First-principles data

With MACE-MPA-0 (machine-learned potential), we obtain for Li4CoAuIn2 intermetallic in R3m a shear modulus (VRH average) of 25.92 GPa, a Hill Young's modulus EH of 66.72 GPa, a c11 of 97.92 GPa, a c12 of 34.49 GPa, a c13 of 24.18 GPa and a c33 of 108.2 GPa. Calculations on NiRuGeSi in Pm with MACE-MPA-0 (machine-learned potential) yield a shear modulus (VRH average) of 84.52 GPa and a Hill Young's modulus EH of 215.1 GPa. With EAM (force field), we obtain for Mo5Ag intermetallic in P2/m a shear modulus (VRH average) of 99.10 GPa and a Hill Young's modulus EH of 256.1 GPa. Calculations on BaPbHf2O6 (barium lead hafnium oxide) in P4/mmm with SevenNet-0 (machine-learned potential) yield a shear modulus (VRH average) of 87.03 GPa, a Hill Young's modulus EH of 222.1 GPa, a c11 of 306.0 GPa, a c12 of 97.03 GPa, a c13 of 92.37 GPa and a c33 of 309.4 GPa. With SevenNet-l3i5 (machine-learned potential), we obtain for TiMoN2 (titanium molybdenum nitride) in P3m1 a shear modulus (VRH average) of 111.2 GPa, a Hill Young's modulus EH of 291.9 GPa, a c11 of 436.7 GPa, a c12 of 195.0 GPa, a c13 of 128.6 GPa and a c33 of 564.1 GPa. Calculations on In3Ga2AlN6 (indium gallium aluminum nitride) in P3m1 with GFN1-xTB (tight binding) yield a shear modulus (VRH average) of 36.56 GPa, a Hill Young's modulus EH of 96.17 GPa, a c11 of 135.9 GPa, a c12 of 60.03 GPa, a c13 of 56.04 GPa and a c33 of 167.7 GPa. Calculations on TaNbN2 in P-6 with PET-OMAD-S (machine-learned potential) yield a shear modulus (VRH average) of 161.5 GPa, a Hill Young's modulus EH of 407.6 GPa, a c11 of 458.7 GPa, a c12 of 210.2 GPa, a c13 of 156.8 GPa and a c33 of 612.9 GPa. With r2SCAN+rVV10, we obtain for lead metaantimonate (PbSb2O6) in R3 a shear modulus (VRH average) of 38.81 GPa, a Hill Young's modulus EH of 95.44 GPa, a c11 of 90.35 GPa, a c12 of 36.80 GPa and a c13 of 27.30 GPa. With MACE-MPA-0 (machine-learned potential), we obtain for Al2InGaSe6 (aluminum indium gallium selenide) in R3 a shear modulus (VRH average) of 21.70 GPa, a Hill Young's modulus EH of 58.41 GPa, a c11 of 102.4 GPa, a c12 of 57.23 GPa, a c13 of 37.75 GPa and a c33 of 101.1 GPa. Calculations on InGa2NAs2 in P3m1 with PET-OMAD-S (machine-learned potential) yield a shear modulus (VRH average) of 22.40 GPa, a Hill Young's modulus EH of 60.88 GPa, a c11 of 90.08 GPa, a c12 of 64.84 GPa, a c13 of 46.31 GPa and a c33 of 162.1 GPa. With PET-OMat-S (machine-learned potential), we obtain for La2CrFeO6 (lanthanum chromium iron oxide) in Fm-3m (remark: not the ground state) a shear modulus (VRH average) of 87.15 GPa, a Hill Young's modulus EH of 165.4 GPa, a c11 of 192.5 GPa, a c12 of -21.27 GPa, a c44 of 76.00 GPa and a Voigt-Reuss-Hill Poisson ratio ν_VRH of -0.051. Calculations on LuNiFeO4 (lutetium nickel iron oxide) in R3m with PET-OMat-S (machine-learned potential) yield a shear modulus (VRH average) of 53.78 GPa, a Hill Young's modulus EH of 144.2 GPa, a c11 of 223.5 GPa, a c12 of 138.6 GPa, a c13 of 108.1 GPa and a c33 of 207.2 GPa.